DFT results

Hf6N in P-31m was studied in DFT-r2SCAN, where its bare intraband plasma frequency ħω_p equals 2.43 eV, its minimum unscreened ħω_p over polarizations equals 2.14 eV, its energy of the lowest plasmon mode equals 9.34 eV, its solar absorptance at zero transmittance equals 45 %, its daylight transmission at 10 nm thickness equals 21 % and its spectral extent of optical hyperbolicity equals 0.00 eV.

Pd5Pt4Au in P4/mmm was studied in DFT-r2SCAN, where its bare intraband plasma frequency ħω_p equals 6.12 eV, its minimum unscreened ħω_p over polarizations equals 5.21 eV, its LSPR quality factor −ε′/ε″ (λ = 633 nm) equals 1.0, its solar absorptance at zero transmittance equals 23 %, its daylight transmission at 10 nm thickness equals 21 % and its spectral extent of optical hyperbolicity equals 0.00 eV.

Within DFT-r2SCAN, ordered NiSn0.5Ge0.5 in Pbcm is found to have a bare intraband plasma frequency ħω_p of 5.73 eV, a minimum unscreened ħω_p over polarizations of 4.98 eV, an energy of the lowest plasmon mode of 16.85 eV, a LSPR quality factor −ε′/ε″ (λ = 633 nm) of 0.07, a solar absorptance at zero transmittance of 37 % and a daylight transmission at 10 nm thickness of 26 %.

Within DFT-r2SCAN, MgCu8Sn3 in P3m1 is found to have a bare intraband plasma frequency ħω_p of 5.37 eV, a minimum unscreened ħω_p over polarizations of 5.11 eV, an energy of the lowest plasmon mode of 14.09 eV, a LSPR quality factor −ε′/ε″ (λ = 633 nm) of 0.90, a solar absorptance at zero transmittance of 25 % and a daylight transmission at 10 nm thickness of 19 %.

Co3CrN4 in I-42m was studied in DFT-r2SCAN, where its bare intraband plasma frequency ħω_p equals 1.92 eV, its minimum unscreened ħω_p over polarizations equals 1.74 eV, its energy of the lowest plasmon mode equals 10.23 eV, its LSPR quality factor −ε′/ε″ (λ = 633 nm) equals 0.01, its solar absorptance at zero transmittance equals 41 % and its daylight transmission at 10 nm thickness equals 23 %.

Zr6NbAu in I4/mmm was studied in DFT-r2SCAN, where its bare intraband plasma frequency ħω_p equals 3.66 eV, its minimum unscreened ħω_p over polarizations equals 2.84 eV, its energy of the lowest plasmon mode equals 15.41 eV, its LSPR quality factor −ε′/ε″ (λ = 633 nm) equals 0.28, its solar absorptance at zero transmittance equals 35 % and its daylight transmission at 10 nm thickness equals 19 %.

Zr12Co6In in Im-3 was studied in DFT-r2SCAN, where its bare intraband plasma frequency ħω_p equals 2.04 eV, its energy of the lowest plasmon mode equals 16.30 eV, its solar absorptance at zero transmittance equals 41 %, its daylight transmission at 10 nm thickness equals 20 % and its absorptive part ε_2 of the interband dielectric function averaged from 800 to 2500 nm equals 46.

Within DFT-r2SCAN, Cu4Au2Al in Cmmm is found to have a bare intraband plasma frequency ħω_p of 6.53 eV, a minimum unscreened ħω_p over polarizations of 5.75 eV, an energy of the lowest plasmon mode of 12.04 eV, a LSPR quality factor −ε′/ε″ (λ = 633 nm) of 1.3, a solar absorptance at zero transmittance of 25 % and a daylight transmission at 10 nm thickness of 31 %.

Within DFT-r2SCAN, Mg3RhIn in Cmcm is found to have a bare intraband plasma frequency ħω_p of 4.43 eV, a minimum unscreened ħω_p over polarizations of 3.60 eV, an energy of the lowest plasmon mode of 12.30 eV, a LSPR quality factor −ε′/ε″ (λ = 633 nm) of 0.41, a solar absorptance at zero transmittance of 37 % and a daylight transmission at 10 nm thickness of 28 %.

Within DFT-r2SCAN, Pt4Ag in Immm is found to have a bare intraband plasma frequency ħω_p of 5.32 eV, a minimum unscreened ħω_p over polarizations of 3.67 eV, a LSPR quality factor −ε′/ε″ (λ = 633 nm) of 0.85, a solar absorptance at zero transmittance of 24 %, a daylight transmission at 10 nm thickness of 19 % and a spectral extent of optical hyperbolicity of 0.00 eV.

Within DFT-r2SCAN, Ta3Cr8In in P3m1 is found to have a bare intraband plasma frequency ħω_p of 2.73 eV, a minimum unscreened ħω_p over polarizations of 2.35 eV, an energy of the lowest plasmon mode of 20.37 eV, a solar absorptance at zero transmittance of 38 %, a daylight transmission at 10 nm thickness of 12 % and a spectral extent of optical hyperbolicity of 0.00 eV.

Sr2Rh5Si4 in Fmmm was studied in DFT-r2SCAN, where its bare intraband plasma frequency ħω_p equals 3.96 eV, its minimum unscreened ħω_p over polarizations equals 2.53 eV, its energy of the lowest plasmon mode equals 16.62 eV, its solar absorptance at zero transmittance equals 46 %, its daylight transmission at 10 nm thickness equals 36 % and its spectral extent of optical hyperbolicity equals 0.00 eV.

Ta5GaAlSn in Fmmm was studied in DFT-r2SCAN, where its bare intraband plasma frequency ħω_p equals 2.86 eV, its minimum unscreened ħω_p over polarizations equals 2.43 eV, its energy of the lowest plasmon mode equals 19.91 eV, its solar absorptance at zero transmittance equals 45 %, its daylight transmission at 10 nm thickness equals 21 % and its spectral extent of optical hyperbolicity equals 0.00 eV.

Within DFT-r2SCAN, MgRuBi in I4/mmm is found to have a bare intraband plasma frequency ħω_p of 2.68 eV, a minimum unscreened ħω_p over polarizations of 2.22 eV, an energy of the lowest plasmon mode of 17.41 eV, a solar absorptance at zero transmittance of 55 %, a daylight transmission at 10 nm thickness of 26 % and a spectral extent of optical hyperbolicity of 0.00 eV.

ScNbFe2 in P4/mmm was studied in DFT-r2SCAN, where its bare intraband plasma frequency ħω_p equals 3.56 eV, its minimum unscreened ħω_p over polarizations equals 2.65 eV, its energy of the lowest plasmon mode equals 13.59 eV, its solar absorptance at zero transmittance equals 42 %, its daylight transmission at 10 nm thickness equals 19 % and its spectral extent of optical hyperbolicity equals 0.00 eV.

Cu6MgO8 in Fm-3m was studied in DFT-r2SCAN, where its bare intraband plasma frequency ħω_p equals 1.53 eV, its energy of the lowest plasmon mode equals 1.28 eV, its optical transparency window width ΔE above the plasmon equals 0.00 eV, its solar absorptance at zero transmittance equals 71 %, its daylight transmission at 10 nm thickness equals 55 % and its absorptive part ε_2 of the interband dielectric function averaged from 800 to 2500 nm equals 8.9.

BaMg2Ga in P4/nmm was studied in DFT-r2SCAN, where its bare intraband plasma frequency ħω_p equals 3.26 eV, its minimum unscreened ħω_p over polarizations equals 2.36 eV, its energy of the lowest plasmon mode equals 10.18 eV, its LSPR quality factor −ε′/ε″ (λ = 633 nm) equals 0.37, its solar absorptance at zero transmittance equals 38 % and its daylight transmission at 10 nm thickness equals 27 %.

Ca3Ni4P4 in Immm was studied in DFT-r2SCAN, where its bare intraband plasma frequency ħω_p equals 3.61 eV, its minimum unscreened ħω_p over polarizations equals 3.26 eV, its energy of the lowest plasmon mode equals 17.28 eV, its solar absorptance at zero transmittance equals 50 %, its daylight transmission at 10 nm thickness equals 40 % and its spectral extent of optical hyperbolicity equals 0.00 eV.

Within DFT-r2SCAN, Ba4Pd3Si in Pmm2 is found to have a bare intraband plasma frequency ħω_p of 2.15 eV, a minimum unscreened ħω_p over polarizations of 1.14 eV, an energy of the lowest plasmon mode of 6.59 eV, a solar absorptance at zero transmittance of 55 %, a daylight transmission at 10 nm thickness of 35 % and a spectral extent of optical hyperbolicity of 0.00 eV.

Within DFT-r2SCAN, Pa2Os3Si in R-3m is found to have a bare intraband plasma frequency ħω_p of 3.06 eV, a minimum unscreened ħω_p over polarizations of 2.58 eV, an energy of the lowest plasmon mode of 17.57 eV, a solar absorptance at zero transmittance of 37 %, a daylight transmission at 10 nm thickness of 13 % and a spectral extent of optical hyperbolicity of 0.00 eV.

Mn2Pd4AlSn in R-3m was studied in DFT-r2SCAN, where its bare intraband plasma frequency ħω_p equals 5.86 eV, its minimum unscreened ħω_p over polarizations equals 5.51 eV, its energy of the lowest plasmon mode equals 13.43 eV, its LSPR quality factor −ε′/ε″ (λ = 633 nm) equals 0.69, its solar absorptance at zero transmittance equals 35 % and its daylight transmission at 10 nm thickness equals 49 %.

AcPaNi2Si2 in P-3m1 was studied in DFT-r2SCAN, where its bare intraband plasma frequency ħω_p equals 1.78 eV, its energy of the lowest plasmon mode equals 14.28 eV, its solar absorptance at zero transmittance equals 48 %, its daylight transmission at 10 nm thickness equals 25 %, its spectral extent of optical hyperbolicity equals 0.00 eV and its absorptive part ε_2 of the interband dielectric function averaged from 800 to 2500 nm equals 31.

Within DFT-r2SCAN, Sc2CoCu in P4/mmm is found to have a bare intraband plasma frequency ħω_p of 4.20 eV, a minimum unscreened ħω_p over polarizations of 2.75 eV, an energy of the lowest plasmon mode of 13.47 eV, a solar absorptance at zero transmittance of 45 %, a daylight transmission at 10 nm thickness of 33 % and a spectral extent of optical hyperbolicity of 0.00 eV.

Zr2Ni3Si5 in Ibam was studied in DFT-r2SCAN, where its bare intraband plasma frequency ħω_p equals 2.49 eV, its energy of the lowest plasmon mode equals 19.09 eV, its solar absorptance at zero transmittance equals 44 %, its daylight transmission at 10 nm thickness equals 23 %, its spectral extent of optical hyperbolicity equals 0.00 eV and its absorptive part ε_2 of the interband dielectric function averaged from 800 to 2500 nm equals 42.